{"compound": "Co3Zn", "space_group": "R-3m", "system": "(11-20) surface, 7.5 Å film", "method": "HSE06 hybrid DFT", "WF [eV]": 4.16}
{"compound": "vacancy-ordered double perovskite K2TiCl6", "system": "neutral chlorine vacancy (V_{Cl}), supercell of 36 atoms", "method": "DD-RSH-CAM", "net spin magnetisation per cell [μ_B]": 1, "largest single-site spin moment (m_max) [μ_B]": 0.841}
{"compound": "NiCo2Ge2(11-20) surface", "space_group": "P-6m2", "system": "d_slab = 5.8 Å", "method": "HSE06 hybrid DFT", "remark": "not the ground state", "electronic DOS in a window of about ±0.2 eV centered on the Fermi energy [states/eV per atom]": 0.246, "DOS spin polarization near EF [%]": 24.27, "largest single-site spin moment (m_max) [μ_B]": 1.964}
{"compound": "In3AlN2As2", "space_group": "Cm", "method": "r2SCAN meta-GGA", "lattice parameter a [angstrom]": 14.33, "lattice constant b [angstrom]": 3.678, "c-axis lattice parameter [angstrom]": 6.711, "density [g/cm³]": 5.789, "mean nearest-neighbor separation [angstrom]": 2.216, "∠(a, c) of the conventional cell [°]": 117.0}
{"compound": "YCuBi2(100) surface", "space_group": "P4/nmm", "system": "d_slab = 9.0 Å", "method": "HSE06 hybrid DFT", "calculated energy band gap [eV]": 0.00}
{"compound": "In2Ga2Al3Sb7", "space_group": "Imm2", "system": "neutral antimony on the indium site (Sb_{In}), supercell of 28 atoms", "method": "HSE06 hybrid DFT", "avg. 1NN radial relaxation around the defect (+ outward, − inward) [angstrom]": 0.144, "largest displacement magnitude among host-lattice atoms [angstrom]": 0.226}
{"compound": "K2IrF6", "space_group": "P-3m1", "system": "neutral fluorine self-interstitial (F_{i}), supercell size: 27 atoms, reference: pure elements", "method": "HSE06 hybrid DFT", "remark": "doubtful: it includes the strain energy of another functional's geometry", "E_form [eV]": -0.19}
{"compound": "Ru7IrSi8", "space_group": "Fmmm", "system": "neutral ruthenium vacancy (V_{Ru}) (site 3 of 3), supercell size: 32 atoms, reference: pure elements", "method": "DFT (PBEsol)", "E_form [eV]": 1.79}